Ru [P6$_3$/mmc, no. 194], (0001) cleavage through a layer of substitutional Ta on Ru sites, Ta coverage 7.9 atoms nm⁻² or 1 per 2 primitive 1×1 cells, no net cell charge, cleavage through a 2.13 Å interlayer gap; RPBE on rescaled r2SCAN geometries (remark: not checked against measurements); change in the rigid work of separation per Ta atom (from the pure crystal's): -0.04 eV; peak traction (in rigid separation, estimated at r2SCAN's peak opening): 33.6 GPa; relative change in the peak traction (from the pure crystal's, estimated at r2SCAN's peak opening): -3.7 %